AuRb$_2$Cl [R$\bar{3}$m] | mBEEF | CBM effective mass: 0.50 mₑ
PdCo$_4$ [R$\bar{3}$m], (11$\bar{2}$0) face, 5.1 Å slab | r2SCAN | DOS within ~0.2 eV of E$_F$: 0.806 states/eV per atom | largest local magnetic moment (spin contribution): 2.131 μ_B
Ga$_2$BAs$_2$Sb [Cm], C dopant on a B site (C$_\text{B}$), sublattice concentration 1/5 | HSE06 (remark: doubtful: it includes the strain energy of another functional's geometry) | substitution energy: 3.10 eV
TiWRu6Al4 [Pmmm] | BEEF-vdW | DOS within ~0.4 eV of E$_F$: 0.495 states/eV per atom
AgLaCaSe$_3$ [P2$_1$/m] | MACE-MPA-0 (machine-learned potential) | G$_{VRH}$: 17.39 GPa | modulus of elasticity (Hill average): 46.03 GPa | Poisson's ratio (Hill): 0.323 | aggregate compressional wave velocity V$_P$: 3.547 km/s | polycrystalline transverse sound velocity: 1.813 km/s | Θ$_D$ (elastic): 200.6 K
Bi$_2$LiNa$_4$Cs [P3m1] | PET-MAD-S 1.6+D3(BJ) (machine-learned potential) | atomic volume: 34.1 Å³ per atom
LaIrPd [Imma] | vdW-DF | DOS within ~0.4 eV of E$_F$: 0.709 states/eV per atom
CaNi2SiAs [I4mm], neutral As interstitial, 25-atom cell, from the pure elements | r2SCAN | defect formation enthalpy ΔH$_f$: 3.47 eV
Zn$_3$Ti$_3$N [Fd$\bar{3}$m], Mn dopant on a Ti site (Mn$_\text{Ti}$), sublattice concentration 1/12 | MACE-MPA-0 (machine-learned potential) | substitution energy: 1.35 eV
CsVSSe2 [P-1] | PET-OMat-S (machine-learned potential) (remark: without LO-TO splitting) | top zone-centre optical mode: 433 cm^-1
TiTl$_2$Cl$_2$Br$_4$ [C2/m], (001) face, 11.7 Å slab | HSE06 | average nearest-neighbor distance ⟨d$_{NN}$⟩: 2.635 angstrom | distance between the top and bottom atomic planes of the slab: 8.993 angstrom | minimum distance between any two atoms: 2.280 angstrom
chalcopyrite ZnSiAs2 [I-42d], Ga substituting for Zn, 1 in 8 | PBEsol | theoretical widest DOS gap near the Fermi level E$_F$: 0.749 eV | theoretical E$_{gap}$ (HOMO-LUMO): 0.000 eV; vs measured: undoped ZnSiAs2 (chalcopyrite, I-42d): band gap = 1.74 eV (300 K)